Task: estimate the PBEsol result for cubic perovskite potassium tantalate (-1% biaxial strain in the (001) plane).
Answer: total energy per atom referenced to zero strain 4.131 meV per atom and mean biaxial stress (tension positive) -5.360 GPa

Q: What does PBE+D3(BJ) give for In2SeS in P-3m1 (-1.5% biaxial strain in the (0001) plane)?
A: The total energy per atom referenced to zero strain is 3.377 meV per atom and the mean biaxial stress (tension positive) is -1.300 GPa.

Q: What does revPBE give for TiSnTe4 in Imma (remark: doubtful: it includes the strain energy of another functional's geometry)?
A: The ΔHf is -0.34 eV per atom.

Q: What does PBE give for TiNbRu2 in P4/mmm?
A: The N(E) within ~0.2 eV of EF is 0.757 states/eV per atom and the mean Fermi velocity ⟨vF⟩ is 3.505 10⁵ m/s.